Simulation summary

When Ti2RuO6 (P2_1/c) is calculated with HSE06, the mean altermagnetic splitting in HSE06 is 0.082 eV.

We ran HSE06 on Co4Fe8V3O18(PO4)3 (C2) and found that its mean altermagnetic splitting in HSE06 is 0.222 eV.

When V3O4 (I4_1md) is calculated with HSE06, the mean altermagnetic splitting in HSE06 is 0.082 eV.

We ran a test of r2SCAN+U's magnetic order (no splitting calculated) on Y2Mo2O7 (I4_1/a) (remark: not an altermagnet) and found that its mean altermagnetic splitting in HSE06 is 0.000 eV.

We ran a test of r2SCAN+U's magnetic order (no splitting calculated) on CrO(OH) (chromium oxyhydroxide) (Pmn2_1) and found that its mean altermagnetic splitting in HSE06 is 0.000 eV.

When Ba2Ti5O9 (Pmm2) is calculated with a test of r2SCAN+U's magnetic order (no splitting calculated) (remark: not an altermagnet), the mean altermagnetic splitting in HSE06 is 0.000 eV.

We ran HSE06 on Ba2Fe2O5 (Ama2) and found that its mean altermagnetic splitting in HSE06 is 0.021 eV.

When Fe3(BO3)2 (Pnnm) is calculated with HSE06, the mean altermagnetic splitting in HSE06 is 0.007 eV.

When MnFeF6 (C2/c) is calculated with HSE06, the mean altermagnetic splitting in HSE06 is 0.107 eV.

When Ba8Mn8O21 (C2) is calculated with HSE06, the mean altermagnetic splitting in HSE06 is 0.036 eV.

When Mo2SbO6 (P4_2/mnm) is calculated with a test of r2SCAN+U's magnetic order (no splitting calculated) (remark: not an altermagnet), the mean altermagnetic splitting in HSE06 is 0.000 eV.

We ran HSE06 on TiVO3 (R3c) and found that its mean altermagnetic splitting in HSE06 is 0.026 eV.

When Fe2O(PO4) (C2/c) is calculated with a study of an altermagnet's splitting in HSE06 (with r2SCAN+U's k-mesh correction) (remark: from a coarse k-mesh), the mean altermagnetic splitting in HSE06 is 0.303 eV.

We ran a test of r2SCAN+U's magnetic order (no splitting calculated) on Ga4VO8 (C2/m) (remark: not an altermagnet) and found that its mean altermagnetic splitting in HSE06 is 0.000 eV.

When KCeCl3 (Pnma) is calculated with a test of r2SCAN+U's magnetic order (no splitting calculated) (remark: not an altermagnet), the mean altermagnetic splitting in HSE06 is 0.000 eV.

We ran a test of r2SCAN+U's magnetic order (no splitting calculated) on LiCr2O4 (Fd-3m) (remark: not an altermagnet) and found that its mean altermagnetic splitting in HSE06 is 0.000 eV.

When BiVO3 (Cc) is calculated with a test of r2SCAN+U's magnetic order (no splitting calculated) (remark: not an altermagnet), the mean altermagnetic splitting in HSE06 is 0.000 eV.

We ran a test of r2SCAN+rVV10's magnetic order (no splitting calculated) on ReTe2Cl12 (P-1) and found that its mean altermagnetic splitting in HSE06 is 0.000 eV.

We ran HSE06 on La2Cu2O5 (Cc) and found that its mean altermagnetic splitting in HSE06 is 0.031 eV.

We ran HSE06 on BiNi2MoO4NF2 (Cm) and found that its mean altermagnetic splitting in HSE06 is 0.045 eV.

When Ba2Sm2MnFe2ScO11 (P2_1) is calculated with a study of an altermagnet's splitting in HSE06 (with r2SCAN's k-mesh correction) (remark: from a coarse k-mesh), the mean altermagnetic splitting in HSE06 is 0.005 eV.

When NiTeO4 (Pnc2) is calculated with a study of an altermagnet's splitting in HSE06 (with r2SCAN+U's k-mesh correction) (remark: from a coarse k-mesh), the mean altermagnetic splitting in HSE06 is 0.031 eV.

When Zn2Mn2Nb2O9 (P-3c1) is calculated with a test of r2SCAN+U's magnetic order (no splitting calculated), the mean altermagnetic splitting in HSE06 is 0.000 eV.

When LiCrO2 (lithium chromium oxide) (C2/c) is calculated with a test of r2SCAN+U's magnetic order (no splitting calculated) (remark: not an altermagnet), the mean altermagnetic splitting in HSE06 is 0.000 eV.

We ran a test of r2SCAN+U's magnetic order (no splitting calculated) on RbKMnV2O7 (P4_2/mnm) and found that its mean altermagnetic splitting in HSE06 is 0.000 eV.

We ran a study of an altermagnet's splitting in HSE06 (with r2SCAN+U's k-mesh correction) on CoF3 (cobalt trifluoride) (C2/c) (remark: from a coarse k-mesh) and found that its mean altermagnetic splitting in HSE06 is 0.056 eV.

When CuFeO(AsO4) (C2/c) is calculated with HSE06, the mean altermagnetic splitting in HSE06 is 0.085 eV.

When beta-iron(II) molybdate is calculated with a test of r2SCAN+U's magnetic order (no splitting calculated) (remark: not an altermagnet), the mean altermagnetic splitting in HSE06 is 0.000 eV.

When LiSr2FeN2 (P4_2/mnm) is calculated with HSE06, the mean altermagnetic splitting in HSE06 is 0.068 eV.

When Ni2PtO4 (P222_1) is calculated with a test of r2SCAN+U's magnetic order (no splitting calculated) (remark: not an altermagnet), the mean altermagnetic splitting in HSE06 is 0.000 eV.

We ran HSE06 on Ti2IrO6 (P2_1/c) and found that its mean altermagnetic splitting in HSE06 is 0.141 eV.

We ran HSE06 on LiNi5CoO8 (Immm) and found that its mean altermagnetic splitting in HSE06 is 0.032 eV.